DFT results

r²SCAN ΔSCF on r²SCAN+rVV10 geometries gives a surface O atom (bonded to H and Hf, and to Ga of the adsorbate; 0.1 Å above the adsorbate-free surface's top heavy atom) beside the adsorbed product of the step O-GaEt2* + H2O → O-GaEt(OH)* + C2H6 (earlier: GaEt3 binds at O-H and loses Et as C2H6) on hydroxylated m-HfO2(-111) slab with 2.3 singly coordinated and 2.3 bridge-bonded OH groups per nm² of surface (surface coverage 0.76 nm⁻²) (remark: its lab check passed, but had no case like this; the product may have lower forms) a BE(O 1s) relative to E_vac of the surface prior to adsorption (single-line experimental calibration) of 537.36 eV, a XPS chemical shift of O 1s from the substrate component of 2.16 eV, an O 1s core-level shift excluding final-state screening, relative to the same line of the substrate of 1.06 eV and a final-state term of ΔEB(O 1s) relative to the substrate peak of 1.10 eV.
r²SCAN ΔSCF on r²SCAN+rVV10 geometries predicts that an O atom (in C10H10O3Sc; bonded to C and O; accepting an H bond from O; one of 2 alike) of the adsorbed product of the step O-Sc(C5H5)2* + O3 → O-Sc(C5H5)(C5H5O3)* (earlier: ScCp3 binds at O-H and loses Cp as CpH) on α-cristobalite SiO2(101) surface with 4.9 single silanol groups per nm² (surface coverage 0.61 nm⁻²) (remark: its lab check passed, but had no case like this; the product may have lower forms; less sure, as electrons probably drifted into a level that the hole pulls down) has a BE(O 1s) relative to E_vac of the surface prior to adsorption (single-line experimental calibration) of 538.70 eV, a XPS chemical shift of O 1s from the substrate component of 0.73 eV and a final-state term of ΔEB(O 1s) relative to the substrate peak of -0.91 eV.
HSE06 ΔSCF on r²SCAN+rVV10 geometries gives a surface O atom (bonded to H and Al, and to Zr of the adsorbate; 0.5 Å below the adsorbate-free surface's top heavy atom) beside reacted ZrCp(NMe2)3 (turned into C11H24N3Zr (with H from the slab, on O)) on amorphous Al2O3 surface with OH at an areal density of 7.2 nm⁻² (surface coverage 0.45 nm⁻²) (remark: its lab check passed, but had no case like this; one small patch, and a learned potential made the glass; the surface is metastable, as it has a lower form; other products may be lower) a BE(O 1s) relative to E_vac of the surface prior to adsorption (single-line experimental calibration) of 537.11 eV and a XPS chemical shift of O 1s from the substrate component of 1.12 eV.